First-principles data

crystal & space group & method & transverse acoustic velocity v$_{T}$ in polycrystalline form [km/s] & θ$_{D}$ from the mean sound velocity [K] \\
\hline
monoclinic GaAl$_{2}$BN$_{4}$ & No. 6 & DFT (PBEsol) & 5.492 & 860.0 \\